DFT results

| Compound | Symmetry | Case | Method | Work function Φ [eV] |
|---|---|---|---|---|
| WGeAs | C2/m | (20-1) surface | r²SCAN | 4.76 |